Calculated properties

crystal	symmetry	case	functional	remark	result
Zr5TaC2N4	P-6m2, No. 187	neutral missing Ta atom, 48-atom supercell, referenced to the pure elements	PBEsol	-	formation energy 4.28 eV
Ta4CN	C2/m, No. 12	(010) face, 4.6 Å thick	r2SCAN+D3(BJ)	-	work function 3.61 eV
silver antimony ditelluride (AgSbTe2)	P-3m1, No. 164	neutral Te-on-Ag antisite defect (site 1 of 2), 36-atom supercell, referenced to the pure elements	r2SCAN	-	formation energy 0.04 eV
Hf2AlC MAX phase	P63/mmc, No. 194	(11-20) face, 4.9 Å thick	HSE06	-	calculated band gap 0.00 eV
NbW2	P-3m1	(10-10) surface, 7.8 Å film	r2SCAN+SOC	-	density of states within about 0.2 eV of the Fermi level 0.857 states/eV per atom
PdAuBi6	R-3, No. 148	neutral Bi-on-Au antisite defect, 32-atom supercell, referenced to the pure elements	WC	doubtful: it includes the strain energy of another functional's geometry	formation energy 0.45 eV
MgCd6Te7	Cm	Sb substituting for Cd (site 3 of 3), 1 in 12	r2SCAN	-	lattice constant a 8.048 Å; lattice constant b 32.58 Å; lattice constant c 4.637 Å; mean distance from the doped site to its 4 nearest neighbours 3.111 Å; change in volume per atom 1.368 %
MgRuO4	P2/c, No. 13	(001) face, 7.6 Å thick	r2SCAN	-	density of states within about 0.2 eV of the Fermi level 0.491 states/eV per atom